{"formula": "orthorhombic Au2GeS3", "sg": "Fdd2, no. 43", "xc": "DFT (LDA)", "remark": "doubtful: it includes the strain energy of another functional's geometry", "formation energy per atom [eV/atom]": -0.1}
{"formula": "Mn2SSe", "sg": "P4mm", "xc": "rev-vdW-DF2", "formation energy per atom [eV/atom]": -0.5}
{"formula": "MgZnO2", "sg": "P3m1", "xc": "DFT-PBEsol", "formation energy per atom [eV/atom]": -2.1}
{"formula": "Sr2TaSnO6", "sg": "P4/mmm", "xc": "DFT-PBE", "formation energy per atom [eV/atom]": -2.5}
{"formula": "trigonal Cd2Zn2S3Se", "sg": "P3m1, no. 156", "xc": "PET-OMat-S (machine-learned potential)", "formation energy per atom [eV/atom]": -0.7}
{"formula": "orthorhombic Ge2BiSb3Se8", "sg": "C222, no. 21", "xc": "DFT-PBE", "formation energy per atom [eV/atom]": -0.2}
{"formula": "trigonal SnSSe", "sg": "P-3m1, no. 164", "xc": "PBE+D3(BJ)", "formation energy per atom [eV/atom]": -0.2}
{"formula": "tetragonal ordered SnSe0.25Te0.75", "sg": "P4/mmm, no. 123", "xc": "DFT-r2SCAN", "formation energy per atom [eV/atom]": -0.3}
{"formula": "trigonal PtSiCSn", "sg": "P3m1, no. 156", "xc": "rev-vdW-DF2", "remark": "doubtful: it includes the strain energy of another functional's geometry", "formation energy per atom [eV/atom]": 0.2}
{"formula": "Pt4CuAl3", "sg": "P3m1", "xc": "MACE-MPA-0 (machine-learned potential)", "formation energy per atom [eV/atom]": -0.6}
{"formula": "trigonal Ti3V3Al2C4 (titanium vanadium aluminum carbide)", "sg": "P3m1, no. 156", "xc": "DFT-PBE", "remark": "doubtful: it includes the strain energy of another functional's geometry", "formation energy per atom [eV/atom]": -0.7}
{"formula": "cubic Eu6Ag23P (europium silver phosphide)", "sg": "Fm-3m, no. 225", "xc": "PBE+U", "formation energy per atom [eV/atom]": -0.2}
{"formula": "orthorhombic AlB6Sb7", "sg": "Fmm2, no. 42", "xc": "PET-OMAD-S (machine-learned potential)", "remark": "doubtful: it includes the strain energy of another functional's geometry", "formation energy per atom [eV/atom]": 0.9}
{"formula": "orthorhombic Ga2AlAs3 (gallium aluminum arsenide)", "sg": "C222, no. 21", "xc": "r2SCAN+D3(BJ)", "remark": "doubtful: it includes the strain energy of another functional's geometry", "formation energy per atom [eV/atom]": -0.5}
{"formula": "rhombohedral intermetallic RuCo", "sg": "R-3m, no. 166", "xc": "vdW-DF", "remark": "not the ground state; doubtful: it includes the strain energy of another functional's geometry", "formation energy per atom [eV/atom]": 0.2}
{"formula": "hexagonal intermetallic Pr5NiPb3", "sg": "P63/mcm, no. 193", "xc": "DFT-PBE", "formation energy per atom [eV/atom]": -0.5}
{"formula": "trigonal PbZn3S4 (lead zinc sulfide)", "sg": "P3m1, no. 156", "xc": "DFT-PBEsol", "formation energy per atom [eV/atom]": -0.7}
{"formula": "rhombohedral BiSb3STe5", "sg": "R3m, no. 160", "xc": "LAK", "remark": "doubtful: it includes the strain energy of another functional's geometry", "formation energy per atom [eV/atom]": 0.0}
{"formula": "trigonal GdLuO3 (gadolinium lutetium oxide)", "sg": "P3m1, no. 156", "xc": "SevenNet-0 (machine-learned potential)", "formation energy per atom [eV/atom]": -3.5}
{"formula": "beta-brass (CuZn)", "sg": "Pm-3m", "xc": "DFT-PBE", "formation energy per atom [eV/atom]": -0.1, "experiment": "formation enthalpy -23 kJ/mol"}
{"formula": "TiP-type HfP", "sg": "P63/mmc, no. 194", "xc": "TPSS", "remark": "doubtful: it includes the strain energy of another functional's geometry", "formation energy per atom [eV/atom]": -1.3}
{"formula": "stishovite (SiO2)", "sg": "P42/mnm", "xc": "r2SCAN+D3(BJ)", "remark": "doubtful: it includes the strain energy of another functional's geometry", "formation energy per atom [eV/atom]": -3.0, "experiment": "formation enthalpy -874.4 kJ/mol (stishovite, 298 K)"}
{"formula": "trigonal intermetallic PdCuAl2", "sg": "P-3m1, no. 164", "xc": "DFT-PBEsol", "formation energy per atom [eV/atom]": -0.3}
{"formula": "orthorhombic TaVO4 (tantalum vanadium oxide)", "sg": "Cmmm, no. 65", "xc": "DFT-PBE", "remark": "doubtful: it includes the strain energy of another functional's geometry", "formation energy per atom [eV/atom]": -2.6}